gaseous Ta(NtBu)Cl⁺, doublet, cation of: (tert-butylimido)chlorotantalum
functional: ωB97X-D3(BJ)
Hirshfeld atomic charge of Ta: 0.97 e
q_Hirshfeld(NtBu): 0.04 e
Hirshfeld atomic charge of Cl: -0.01 e
Hirshfeld N_α − N_β for the Ta atom: 1.02
NtBu spin population (Hirshfeld): -0.03
Hirshfeld N_α − N_β for the Cl atom: 0.01